First-principles data

- the aqueous cleavage of the Al-P bond of Al(OH)2(H2O)-PH2 (a cluster model of AlP) by OH⁻, 3 further explicit waters, etchant at 1 mol/L, hydrolysis: r2SCAN-D4/SMD//B3LYP-D4 (remark: this method missed its lab check; the change with temperature is unreliable; the metal has fewer neighbors than in many solids, so may react far more easily than its film; the metal may hold too few waters; ωB97M-V's barriers on metals are below measured ones) common logarithm of the transition-state theory (TST) rate per bond per second in 1 molar etchant at 80 °C 8.3
- amorphous indium gallium oxide with an atomic In:Ga ratio of 1:1, O atom (bonded to 1 In and 2 Ga; to 2 In and 2 Ga without the defect; 2.48 Å from the defect) at interstitial H (charge -1; as a hydroxyl; nearest metals In at 2.5 Å, In at 2.5 Å, In at 2.6 Å, In at 2.8 Å and Ga at 3.0 Å): LAK on r2SCAN geometries (remark: such values missed their lab check; a learned potential made the glass; metals trap two of the electrons, and in HSE06 such forms are almost never as stable as charge +1; includes a lasting rearrangement of the glass) C_Q(¹⁷O) 4.05 MHz